First-principles data

PBEsol at r²SCAN's lattice run on wurtzite ZnO in No. 186, aluminum dopant on a zinc site (Al_{Zn}), charge +1, C3v symmetry, local vibrational mode: the highest of 5, 2-fold degenerate (remark: its lab check passed, but had no case like this) finished: ν_harm = 670 cm-1
rev-vdW-DF2 run on hydroxylated (101) face of α-cristobalite SiO2 with 4.9 OH nm⁻² present as single silanols, band of the Zn-C stretch of CH2 bonded to C and Zn (one mode per cell) at the reacting site after the step O-SiMe3* + ZnEt2 → O-ZnEt* + SiMe3Et (earlier: SiMe3(NMe2) binds at O-H and loses NMe2 as HNMe2), lateral cell size 1.6 nm² (remark: such values missed their lab check in r2SCAN+rVV10; the product may have lower forms; less sure, as it couples to atoms that were held) finished: ν̃_harm = 503 cm-1
rev-vdW-DF2 run on saturated AlN(10-10) with one Al–NH2 bond per topmost Al and one N–H bond per topmost N, band of the antisymmetric N-H stretch of weakly hydrogen-bonded NH2 bonded to Hf (one mode per cell) at the reacting site before the step N-H* + N-Hf(NH2)3* → (N)2Hf(NH2)2* + NH3 (earlier: HfCl4 binds at N-H and loses Cl as HCl, then NH3 replaces the grafted group's Cl with NH2, releasing HCl (three times)), lateral cell size 0.9 nm² finished: ν̃_harm = 3436 cm-1
rev-vdW-DF2 run on InGaZnO4 (amorphous, surface OH: 6.9 nm⁻²), band of the bend of OH bonded to Ga and In (mixed with the bend of OH bonded to two Zn; the 3rd highest in wavenumber of 4 such; one mode per cell) at the reacting site before the step O-H* + MoO2Cl2 → O-MoO2Cl* + HCl, lateral cell size 1.2 nm² (remark: such values missed their lab check in r2SCAN+rVV10; one small patch, and a learned potential made the glass) finished: ν̃_harm = 797 cm-1
rev-vdW-DF2 run on bare (0001) surface of β-Si3N4, band of the N-C stretch of CH2 bonded to C and N (mixed with the C-C stretch of CH3 bonded to C; the 3rd highest in wavenumber of 4 such; 2 modes per cell) at the reacting site after the step Hf(NEtMe)4 → Hf(NEtMe)3* + NEtMe*, lateral cell size 1.5 nm² (remark: such values missed their lab check in r2SCAN+rVV10; the product may have lower forms) finished: intensity-weighted centroid of the harmonic frequencies = 854 cm-1
RPBE run on 2H-MoS2 in P63/mmc, C on S's site next to a vacancy of S, 2H polytype, at the measured lattice, charge 0, C3v symmetry, local vibrational mode: the 2nd highest of 2 finished: ν_harm = 538 cm-1
HSE run on 2H-WSe2, phosphorus–tantalum defect pair (P_{Se}–Ta_{W}), 2H polytype, at the measured lattice, charge 0, Cs symmetry, local vibrational mode: the 2nd highest of 3 finished: ν_harm = 366 cm-1
r²SCAN+rVV10 run on clean Rh(111), band of the bend of CH bonded to two C and Rh (the 5th highest in wavenumber of 6 such; 2 modes per cell) at the reacting site before the step C5H5* + H* → CpH (earlier: CpH dissociates at a bond to H), lateral cell size 1.0 nm² (remark: such values missed their lab check in r2SCAN+rVV10) finished: intensity-weighted centroid of the harmonic frequencies = 898 cm-1
RPBE run on alpha-Ge, boron–bismuth defect pair (B_{Ge}–Bi_{Ge}), at the measured lattice, charge 0, C3v symmetry, local vibrational mode: the 2nd highest of 2 finished: harmonic vibrational frequency (64-site supercell, single k-point) = 484 cm-1
r²SCAN+rVV10 run on InP(110) (bare), band of the C-H stretch of CH3 bonded to N (the higher in wavenumber of 2 such; one mode per cell) at the reacting site after the step SiMe3(NMe2) → SiMe3* + NMe2*, lateral cell size 1.5 nm² (remark: the product may have lower forms) finished: ν̃_harm = 2951 cm-1, anharmonic wavenumber estimated from a Morse potential = 2820 cm-1, harmonic band position after H → D exchange = 2182 cm-1
r²SCAN+rVV10 run on clean W(110), gain peak (mostly the wag of CH2 bonded to C and S) in the infrared difference spectrum (after less before, reacting groups only, field normal to the surface, 20 cm-1 line width) of the step EtSH → SEt* + H* (EtSH dissociates at a bond to H), lateral cell size 1.1 nm² (remark: such values missed their lab check in r2SCAN+rVV10; the product may have lower forms) finished: ν̃_harm = 1238 cm-1
rev-vdW-DF2 run on hydroxylated m-HfO2(-111) (2.3 terminal OH and 2.3 μ-OH per nm²), band of the antisymmetric Hf-O stretch of O bonded to two Hf (one mode per cell) at the reacting site after the step O-H* + Hf(OMe)4 → O-Hf(OMe)3* + MeOH, lateral cell size 1.3 nm² (remark: such values missed their lab check in r2SCAN+rVV10; the product may have lower forms) finished: ν̃_harm = 682 cm-1